* Tl$_2$MnSnTe$_4$ (I$\bar{4}$2m, No. 121), point defect $\mathrm{v_{Sn}}^{0}$, 32-atom supercell: DFT-HSE06 (remark: not the ground state) net spin magnetisation per cell 16 μB, largest atomic spin magnetic moment 4.608 μB
* BaMnCoP2 (I-4m2): PET-OMat-S (machine-learned potential) elastic stiffness c44 40.19 GPa, ν (Hill average) 0.244, speed of sound (longitudinal, polycrystalline) 5.062 km s⁻¹, v$_t$ (polycrystal) 2.947 km s⁻¹, Debye temperature from elastic constants 368.6 K
* Ga$_2$AlB$_2$P$_5$ (Cm, No. 8), point defect $\mathrm{S_{P}}$ (site 5 of 5), dopant: S, 6.67%: DFT-HSE06 computed max. energy gap near E$_F$ 1.234 eV, computed HOMO-LUMO energy gap ΔE$_{HL}$ 0.000 eV
* TiSnPtS6 (R3), sheet, 2 layers: HSEsol (remark: doubtful: the cells may differ in a second way, such as a distortion that only some of them made, so their differences needn't come from the stated change) computed energy band gap 1.70 eV
* AuSnAs (P3m1, No. 156), point defect $\mathrm{Bi_{Sn}}$, substitution level 1/9: DFT-PBEsol D(E) averaged from about 0.4 eV below to about 0.4 eV above E$_F$ 0.518 states/eV per atom
* IrPt$_4$Pd$_3$ (C2/m, No. 12): BEEF-vdW D(E) averaged from about 0.4 eV below to about 0.4 eV above E$_F$ 1.478 states/eV per atom
* CaCo$_2$B$_2$N (I4/mmm, No. 139), (100) facet, 5.1 Å slab: DFT-PBEsol work function 4.06 eV
* MgZn$_5$S$_4$Se$_2$ (P3m1, No. 156), point defect $\mathrm{Cl_{Se}}$ (next to 3 Mg and 1 Zn), substitution level 1/6: vdW-DF2 (remark: doubtful: it includes the strain energy of another functional's geometry) substitution energy E$_{sub}$ 0.01 eV
* Hf$_4$SiN$_3$ (P6$_3$/mmc, No. 194), point defect $\mathrm{Si_{i}}^{0}$, 48-atom cell, μ$_i$ = μ$_i$(pure element): DFT-r2SCAN (remark: doubtful) formation enthalpy 1.06 eV
* SrPdP (P-6m2), (11-20) surface, 8.2 Å film: DFT-r2SCAN surface energy σ 1.12 J m-2
* Ti$_5$Se$_4$ (I4/m, No. 87), point defect $\mathrm{Si_{Ti}}$ (12-fold site), substitution level 1/15: DFT (LDA) D(E) averaged from about 0.4 eV below to about 0.4 eV above E$_F$ 0.736 states/eV per atom
* GeSeTe (P3m1, No. 156), nanosheet, thickness of 2 layers: rev-vdW-DF2 computed energy band gap 0.00 eV